Computed values

According to DFT (r2SCAN), AlNi5Fe in P4/mmm (remark: not the ground state) has a net magnetic moment μ of 0.11 μ_B/atom.